Simulation summary

## potassium sulfhydrate in R3m, No. 160, (11-20) slab, 7.4 Å slab
DFT (LDA) results
remark: doubtful: it includes the strain energy of another functional's geometry
surface energy: 0.28 J/m^2

## Ba<sub>3</sub>Al<sub>2</sub>GeSi in Imm2, No. 44, (010) slab, 12.5 Å slab
DFT-PBEsol results
surface energy: 0.80 J/m^2

## Cu<sub>2</sub>TeSe<sub>3</sub> in Cc, No. 9, (010) slab, 11.4 Å slab
HSE12 results
remark: doubtful: it includes the strain energy of another functional's geometry
surface energy: 0.17 J/m^2

## chromium tetraboride in Pnnm, No. 58, (001) slab, 5.7 Å slab
r2SCAN+rVV10 results
surface energy: 3.57 J/m^2